MoWS<sub>2</sub>Se<sub>2</sub> (space group Pm), +3% (001) biaxial strain, out-of-plane dimension fixed; DFT (r2SCAN) (remark: doubtful); electron effective mass 0.53 m_e
Tl<sub>3</sub>NSe<sub>3</sub> (space group R3m); GLLB-SC; electron effective mass 0.35 m_e
Ba2ZrTiO6 (space group Fm-3m); DFT-LDA; electron effective mass 0.57 m_e
HfCa<sub>4</sub>N<sub>4</sub> (space group P-1), ε<sub>biax</sub> = +2% in the (100) plane; DFT (PBEsol); electron effective mass 0.38 m_e
HfPbSc<sub>2</sub>O<sub>6</sub> (space group R-3), under an applied pressure of 3 GPa; DFT (PBE) (remark: doubtful); electron effective mass 0.78 m_e
LuYLa<sub>2</sub>O<sub>6</sub> (space group P3m1), ε<sub>biax</sub> = -1% in the (0001) plane; DFT (PBEsol); electron effective mass 1.48 m_e
RbKH4N2 (space group Pm); DFT (r2SCAN); electron effective mass 0.41 m_e
HfAl<sub>2</sub>PbO<sub>6</sub> (space group Imm2), ε<sub>biax</sub> = -1% in the (010) plane; DFT (PBE); electron effective mass 1.12 m_e
LaGeAlTiO<sub>6</sub> (space group F-43m); DFT (r2SCAN); electron effective mass 0.44 m_e
ReO3-type tungsten trioxide, [110] axis strained uniaxially by -2%; DFT (PBE) (remark: doubtful); electron effective mass 0.24 m_e [measured: unstrained WO3 (P21/c): electron mass = 0.9 m_e (298 K, approximate value)]
SiCO4 (space group Cc); LAK; electron effective mass 0.53 m_e
LiNaI<sub>6</sub>O<sub>16</sub> (space group P-4), under an applied pressure of 2.5 GPa; DFT (PBE) (remark: doubtful); electron effective mass 1.09 m_e
Tl<sub>6</sub>TeO<sub>6</sub> (space group R-3), [1-100] axis strained uniaxially by +0.75%; DFT (PBE) (remark: doubtful); electron effective mass 0.47 m_e
LiNaAsPN<sub>4</sub> (space group I-4), [001] axis strained uniaxially by -1.5%; DFT (PBEsol); electron effective mass 0.53 m_e
Bi<sub>2</sub>Ba<sub>2</sub>LiNa (space group P-62m); DFT (PBE); electron effective mass 0.07 m_e
CsMgBr3 (space group P63/mmc); DFT-LDA; electron effective mass 0.28 m_e